1. reaction Ti(N(CH3)2)2(NH2)* → Ti(HN(CH3)2)(N(CH3)2)(NH)* on N/Ti-terminated TiN(100): harmonic transition-state theory on optB88-vdW//rev-vdW-DF2 (remark: the same calculation in rev-vdW-DF2 missed its lab check on barriers) log10 of the forward rate coefficient in s⁻¹ at 200 °C -1.7, log10 of the forward rate coefficient in s⁻¹ at 300 °C 0.9, log10 of the forward rate coefficient in s⁻¹ at 400 °C 2.7, 300 °C reverse rate constant, log10(k/s⁻¹) 7.4
2. surface reaction Al(acac)(ads) → Al(ads) + acac(ads) on Rh(111), acac: acetylacetonate: harmonic transition-state theory on rev-vdW-DF2 (remark: this method missed its lab check on barriers) log10 of the forward rate coefficient in s⁻¹ at 200 °C -5.4, log10 of the forward rate coefficient in s⁻¹ at 300 °C -2.6, log10 of the forward rate coefficient in s⁻¹ at 400 °C -0.5, log10 of the reverse reaction rate per site in s⁻¹ at unit coverages and 300 °C 9.6
3. reaction Ti(CH3)2Cp2* → Ti(CH3)2(Cp)* + (Cp)* on Si-terminated C54-TiSi2(111): harmonic transition-state theory on rev-vdW-DF2 (remark: this method missed its lab check on barriers; a much lower path may exist; DFT didn't follow the whole path) log10 of the forward rate coefficient in s⁻¹ at 200 °C 1.8, log10 of the forward rate coefficient in s⁻¹ at 300 °C 3.8, log10 of the forward rate coefficient in s⁻¹ at 400 °C 5.2, log10 of the reaction probability per incident gas molecule at 300 °C -8.1
4. surface reaction CH3CNCH2_ads → CH2CNCH2_ads + H_ads on RhAl(110), Al/Rh termination: harmonic transition-state theory on r2SCAN+rVV10//rev-vdW-DF2 (remark: the same calculation in rev-vdW-DF2 missed its lab check on barriers) log10 of the forward rate coefficient in s⁻¹ at 200 °C 8.9, log10 of the forward rate coefficient in s⁻¹ at 300 °C 9.6, log10 of the forward rate coefficient in s⁻¹ at 400 °C 10.1, log10 of the reverse reaction rate per site in s⁻¹ at unit coverages and 300 °C 6.1